Crystal	Case	Functional	⁶⁹Ga quadrupole coupling constant [MHz]	net spin within the atom's Voronoi cell [electrons]
GaN	lithium substituting for gallium (LiGa), charge 0, spin 1, about Cs symmetry, nucleus: Ga with 4 N at 1.92 to 1.94 Å, 1.94 Å from the atom with the most spin, mean of 3 alike	DD-PBE0 on HSE06 geometries	12.6	-0.005